DFT results

Formula & Symmetry & Case & Method & Remark & Result & experiment \\
\hline
BaSrHf2O6 & P4/mmm & P = 3 GPa & HSE & - & calculated direct band gap 5.247 eV & - \\
BaSrRu2O6 & Imm2 & +1.5% [010] uniaxial strain & GGA-PBEsol & - & density of states within about 0.2 eV of the Fermi energy 0.512 states/eV per atom; spin polarization ratio near the Fermi energy -13.47 %; largest atomic spin magnetic moment 1.138 μB; ΔE vs. the undeformed cell 2.043 meV/atom; stress along the uniaxial loading direction (positive for tension) 3.616 GPa & - \\
M'-YTaO4 & - & +4.5% shear, axes [010] and [100] & GGA-PBE & - & average nearest-neighbour interatomic distance 1.989 angstrom; distance from tantalum to the closest atom in its first coordination shell 1.882 angstrom; distance from tantalum to the furthest atom in its first coordination sphere 2.265 angstrom & - \\
RuCuAl4 & P21/m & -1.5% [001] uniaxial strain & GGA-PBE & - & density of states within about 0.4 eV of the Fermi energy 0.406 states/eV per atom & - \\
Zr5Al2C3 & R-3m & +0.8% biaxial strain in the (11-20) plane & r2SCAN+D3(BJ) & - & density of states within about 0.2 eV of the Fermi energy 0.268 states/eV per atom & - \\
GeSi7 & P-4m2 & biaxially strained by -3% in the (001) plane & GGA-PBE & - & ΔE vs. the undeformed cell 20.19 meV/atom; avg. in-plane stress (+ = tension) -5.342 GPa & - \\
CaLaRu2O6 & Fm-3m & - & GGA-PBE & - & atomic volume 12.3 Å^3/atom & - \\
BaMnZn2 & P4/mmm & magnetic moments reversed on every other (100) plane & GGA-PBE & - & magnetic moment per atom 0.00 μB/atom & - \\
Ga2AsBr & R3m & biaxially strained by +1% in the (0001) plane & rev-vdW-DF2 & - & cell length a 4.085 angstrom; c 23.77 angstrom; density 4.268 g cm⁻³; average nearest-neighbour interatomic distance 2.572 angstrom; distance from bromine to the closest atom in its first coordination shell 2.763 angstrom; distance from bromine to the furthest atom in its first coordination sphere 2.763 angstrom & - \\
Ti2CGe MAX phase & P63/mmc & -2.25% uniaxial strain along [0001] & LAK & doubtful & total DOS at the Fermi energy 0.354 states/eV per atom & - \\
4H-Cu & P63/mmc & - & AM05 & - & density of states within about 0.2 eV of the Fermi energy 0.313 states/eV per atom; average electron speed at the Fermi level 9.646 10⁵ m/s & - \\
NbN & P63mc & - & GGA-PBE & - & density of states within about 0.2 eV of the Fermi energy 0.292 states/eV per atom; average electron speed at the Fermi level 3.100 10⁵ m/s & - \\
Ag2Se & Pn-3m & - & LDA & - & density 5.824 g cm⁻³; average nearest-neighbour interatomic distance 2.390 angstrom; cell length a 5.519 angstrom; average distance from the Se site to its 4 nearest neighbors 2.390 angstrom & Ag2Se (naumannite, P212121): density = 8.24 g/cm³ (calculated from X-ray cell) \\
Al4TeSeS2 & P3m1 & +3% strain along [11-20], no Poisson relaxation & MACE-MPA-0+D3(BJ) (machine-learned potential) & - & ΔE vs. the undeformed cell 4.370 meV/atom; stress along the uniaxial loading direction (positive for tension) 1.840 GPa & - \\
MoRu2Ir2Al4 & P3m1 & +1.5% [0001] uniaxial strain & LDA & - & atomic volume 16.5 Å^3/atom & - \\
WMoS4 & P-3m1 & on the lattice of WMoSe4 & rVV10 & - & average nearest-neighbour interatomic distance 2.476 angstrom; average distance from the S site to its 3 nearest neighbors 2.476 angstrom & - \\
RuCoIr2Si8 & P2/m & - & r²SCAN & - & density of states within about 0.4 eV of the Fermi energy 0.373 states/eV per atom & - \\
Ga5AlN6 & Cm & biaxially strained by +4.5% in the (100) plane & r²SCAN & - & conduction-band effective mass 0.16 m0 & - \\
PbCd2S3 & Cc & -3.6% [010] uniaxial strain & GGA-PBE & - & mh* (harmonic average over directions) 1.101 m0 & - \\
SrCaPt3O8 & R3m & - & GGA-PBE & doubtful: the k-points may have missed a band edge, or a crossing of bands & conduction-band effective mass 2.12 m0 & - \\
Rb2Co3CrF12 & C2/m & - & PBE+U & - & cell length a 12.67 angstrom; b 7.359 angstrom; c 7.432 angstrom; lattice angle β of the conventional cell 125.2 degrees & - \\
Ba2MnHgS4 & P4/mmm & +3% shear, axes [100] and [001] & HSE & - & largest atomic spin magnetic moment 4.213 μB & - \\
LiBO2 & P21/c & P = 6 GPa & GGA-PBE & doubtful & mh* (harmonic average over directions) 2.394 m0 & - \\
NiCuSn8 & C222 & - & vdW-DF-cx & - & atomic volume 23.5 Å^3/atom & - \\
ScIn2YN4 & P3m1 & - & HSE & - & calculated energy gap 1.80 eV & - \\
HfN & F-43m & - & revPBE & doubtful: it includes the strain energy of another functional's geometry & formation energy per atom -1.51 eV/atom & HfN (B1, Fm-3m): formation enthalpy = -88.2 kcal/mol (298 K) \\
FePt2Ni9 & Cmmm & - & EAM (force field) & without LO-TO splitting & highest Γ-point phonon frequency 305 cm^-1 & - \\
1T-SnSSe & - & - & PBE+D3(BJ) & - & stiffness matrix element C44 11.27 GPa & - \\
Pd3Bi2AlI2 & I-4m2 & - & PBE+D3(BJ) & - & density of states within about 0.2 eV of the Fermi energy 0.385 states/eV per atom & - \\
Zn2SeTe & P-4m2 & - & GGA-PBEsol & - & lowest optical phonon frequency at Γ (imaginary shown as negative) 56.75 cm^-1 & - \\
NbBSi2 & R3m & - & PET-OMat-S (machine-learned potential) & doubtful: it relaxed to a cell whose proportions differ from the given one's by over 8%; without LO-TO splitting & highest Γ-point phonon frequency 575 cm^-1 & - \\
PbGe & P63mc & - & r²SCAN & - & density of states within about 0.2 eV of the Fermi energy 0.099 states/eV per atom; Hill-averaged shear modulus GH 23.59 GPa; VRH-averaged elastic modulus E 59.73 GPa; stiffness matrix element C11 76.09 GPa; stiffness matrix element C12 27.55 GPa; stiffness matrix element C13 22.25 GPa & - \\